Computed values

Q: What does HLE17 give for Al3 As3 Ga1 Sb1 (R3m)?
A: The mean electron effective mass is 0.10 electron masses.

Task: estimate the LDA result for ordered W₀.₂₅Mo₀.₇₅S₂ (P-6m2).
Answer: mean electron effective mass 0.54 electron masses

Task: estimate the rVV10 result for Sn₂NiF₆ (tin nickel fluoride) (P-3).
Answer: mean electron effective mass 2.62 electron masses

Task: estimate the PBEsol result for B4 N3 P1 (Pm).
Answer: mean electron effective mass 0.42 electron masses

Task: estimate the BLYP result for As1 Ba3 H3 Mg3 P2 (R3).
Answer: mean electron effective mass 0.51 electron masses

Q: What does PBEsol give for Mg2 Pb1 Se1 Te2 (Cm)?
A: The mean electron effective mass is 0.56 electron masses.

Task: estimate the r²SCAN+D3(BJ)-ATM result for Fr2LuInI6 (Fm-3m).
Answer: mean electron effective mass 0.36 electron masses

Q: What does PBEsol give for MnHgCl₂ (manganese mercury chloride) (C2/m) (remark: doubtful)?
A: The mean electron effective mass is 2.04 electron masses.

Q: What does PBEsol give for RbMgAgTe₂ (rubidium magnesium silver telluride) (I-4m2)?
A: The mean electron effective mass is 0.16 electron masses.

Task: estimate the r²SCAN result for CsRhSe₂ (cesium rhodium selenide) (R3m).
Answer: mean electron effective mass 0.41 electron masses

Task: estimate the r²SCAN result for SrCaHgP₂ (strontium calcium mercury phosphide) (Cmc2₁).
Answer: mean electron effective mass 0.18 electron masses

Task: estimate the r²SCAN result for ordered MgS₀.₄Se₀.₆ (Imm2).
Answer: mean electron effective mass 0.24 electron masses

Task: estimate the rev-vdW-DF2 result for ordered Na₀.₄K₀.₆Br (C2/m).
Answer: mean electron effective mass 0.35 electron masses

Q: What does r²SCAN give for TlPbGaBr₆ (thallium lead gallium bromide) (P3)?
A: The mean electron effective mass is 0.93 electron masses.

Q: What does r²SCAN give for AgZnAlS3 (Cm)?
A: The mean electron effective mass is 0.23 electron masses.

Q: What does r²SCAN+D3(BJ) give for Bi2 O1 Te2 (C2/m)?
A: The mean electron effective mass is 0.20 electron masses.

Task: estimate the PBEsol result for BaSr₂S₃ (barium strontium sulfide) (Immm).
Answer: mean electron effective mass 0.49 electron masses

Task: estimate the r²SCAN result for Al1 As4 In4 P1 (I-4m2).
Answer: mean electron effective mass 0.05 electron masses

Task: estimate the WC result for Cl2 Cs2 I2 Sn1 (I4/mmm).
Answer: mean electron effective mass 0.28 electron masses

Q: What does rMGGAC give for Rb2PI5 (I4mm)?
A: The mean electron effective mass is 0.61 electron masses.

Task: estimate the r²SCAN+D3(BJ) result for Cs1 H4 K3 O4 (P1).
Answer: mean electron effective mass 0.44 electron masses

Q: What does LDA give for Sc2Te3 (R-3) (remark: doubtful: the gap is so narrow that the bands may be inverted)?
A: The mean electron effective mass is 0.90 electron masses.

Task: estimate the r²SCAN+rVV10 result for CaAl2Si2O8 (P-3).
Answer: mean electron effective mass 0.47 electron masses

Q: What does r²SCAN give for TlScTe₂ (thallium scandium telluride) (R3m) (remark: doubtful: the gap is so narrow that the bands may be inverted)?
A: The mean electron effective mass is 0.49 electron masses.

Task: estimate the r²SCAN result for Cs2PtCl2Br2 (Pmm2) (remark: doubtful).
Answer: mean electron effective mass 1.05 electron masses

Task: estimate the HLE17 result for Al1 Ga3 N3 P1 (R3m).
Answer: mean electron effective mass 0.15 electron masses

Q: What does MS1 give for MgWO₄ (magnesium tungsten oxide) (I4₁/a)?
A: The mean electron effective mass is 1.39 electron masses.

Task: estimate the BEEF-vdW result for ordered Sn₀.₅Si₀.₅O₂ (P2/c).
Answer: mean electron effective mass 0.27 electron masses

Task: estimate the r²SCAN result for Mg₂Ga₂O₅ (magnesium gallium oxide) (R3m).
Answer: mean electron effective mass 0.29 electron masses

Task: estimate the PBEsol result for RbYIn₂Br₆ (rubidium yttrium indium bromide) (R3).
Answer: mean electron effective mass 2.03 electron masses

Q: What does GLLB-SC give for BaPbTe₂ (barium lead telluride) (R-3m)?
A: The mean electron effective mass is 0.25 electron masses.

Task: estimate the r²SCAN result for Mg2 Pb4 S5 Se1 (Pmm2).
Answer: mean electron effective mass 0.27 electron masses